formula; symmetry; theory; wavenumber of the most intense infrared band [cm-1]; band strength A of the most intense IR absorption [km/mol]; IR intensity summed over all modes [km/mol]; max. polar LO freq. [cm-1]
CsYHgSe3; Cmcm; r²SCAN+rVV10 and r²SCAN; 135; 505; 1151; 216
Hf3ZrO8; P-1; r2SCAN; 314; 2660; 13091; 804
Mn2CrTaO6; R3; r²SCAN+U and HSE06; 393; 3911; 11433; 800
PdSe; P42/mbc; r2SCAN; 264; 17.0; 84.0; 266
CsTaI6; C2/c; r²SCAN+rVV10 and r²SCAN; 147; 370; 1354; 179
Lu4Zr3O12; P1; r2SCAN; 369; 2186; 18831; 725
ZnSc2VO6; P1; r²SCAN+U and HSE06; 334; 1383; 11602; 821
V2Fe3Ge2; R3m; r2SCAN; 264; 3772; 13858; 398
CaB12H12; C2/c; r2SCAN; 2577; 1459; 5723; 2650
Ca3Gd4O9; R3; r²SCAN and HSE06; 338; 3485; 13103; 644
MgAlO(PO4); P21/c; r2SCAN; 1134; 822; 5451; 1246
Y2TiMoO8; I-4; r2SCAN; 620; 3454; 12791; 888
NaYS2; R-3m; r2SCAN; 200; 1292; 1642; 332
NaSO2; P2/c; r2SCAN; 1041; 628; 1465; 1134
Ca3TaN3; Cmcm; r2SCAN; 664; 1448; 5781; 799
TlBr2; Pnna; r²SCAN+rVV10 and r²SCAN; 182; 47.8; 230; 207
Be2GeSiAs4; I-4; r2SCAN; 517; 559; 1515; 552
CuNiO2; C2/m; r²SCAN+U and HSE06; 469; 776; 2001; 624
Cu2Nb8O21; C2/m; r2SCAN; 435; 5522; 51228; 978
Sc2GeSe4; Fd-3m; r²SCAN+rVV10 and r²SCAN; 204; 2451; 3843; 284
Ag3TaSe4; P-43m; r²SCAN+rVV10 and r²SCAN; 250; 186; 215; 255
ZnNi3O7; R-3; r²SCAN+U; 599; 2865; 5489; 725
Mg2ZnO3; Cmc21; r2SCAN; 422; 670; 3014; 692
BiGaCr2S6; P21/m; r²SCAN and PBEsol+U; 306; 822; 3594; 420
Bi2GeO5; Cm; r2SCAN; 386; 1180; 6690; 782
Cs2AgAuCl6; I4/mmm; r²SCAN+rVV10 and r²SCAN; 110; 218; 713; 328
Ba2GeS3F2; Pnma; r2SCAN; 232; 405; 2294; 466
Y2Be2SiO7; P-421m; r2SCAN; 975; 1379; 9758; 1101
BiInSe3; Cmc21; r²SCAN+rVV10 and r²SCAN; 140; 298; 1434; 203
Ba2CaC6O6N6; R-3; r2SCAN; 1422; 6940; 16704; 1579
BaSc2F8; C2/m; r2SCAN; 298; 888; 4290; 546
KFeSe2; C2/c; r²SCAN+rVV10 and HSE06; 245; 208; 451; 303